First-principles data

aqueous conversion of [CdCl2(OH)(H2O)2]⁻ (trigonal bipyramidal, singlet) to [CdCl2(OH)]⁻ (trigonal planar, singlet), balanced by liquid water; r2SCAN-D4/SMD//B3LYP-D4 with no outer waters (remark: not checked against measurements); Gibbs energy change under standard-state conditions at 25 °C: 4.8 kJ/mol
the aqueous conversion of [Fe(NH3)2(H2O)4]²⁺ (octahedral, quintet) to [Fe(NH3)2(H2O)3]²⁺ (trigonal bipyramidal, quintet), balanced by liquid water; r2SCAN-D4/SMD//B3LYP-D4 with no outer waters (remark: not checked against measurements); Gibbs energy change under standard-state conditions at 25 °C: 8.7 kJ/mol
the aqueous conversion of [Sn(C2O4)(H2O)2] (distorted seesaw, singlet, ligand bound by 2 carboxyl O) to [Sn(C2O4)(H2O)3] (square pyramidal, singlet, ligand bound by 2 carboxyl O), balanced by liquid water; ligand, in any protonation state: oxalate; PBE0-D3(BJ)/SMD//B3LYP-D4 with no outer waters (remark: not checked against measurements); Gibbs energy change under standard-state conditions at 25 °C: 8.4 kJ/mol
aqueous conversion of [CrF2(OH)2(H2O)2]⁻ (octahedral, quartet) to [CrF2(OH)2(H2O)]⁻ (square pyramidal, quartet), balanced by liquid water; r2SCAN-D4/SMD//B3LYP-D4 with no outer waters (remark: not checked against measurements); Gibbs energy change under standard-state conditions at 25 °C: 28.9 kJ/mol